DFT results

PBE predicts that Li substituting for Zn in Mg2Cu3Zn (R-3m) (1 in 4) has a unit-cell edge length a of 5.054 Å, a c of 12.19 Å, a doped-site bond distance d_avg, averaged over the 6 nearest neighbours of 2.494 Å and a relative change in mean atomic volume of -0.163 %.
PBEsol predicts that SiGe (No. 8) has a unit-cell edge length a of 10.93 Å, a lattice parameter b of 3.919 Å and a c of 12.94 Å.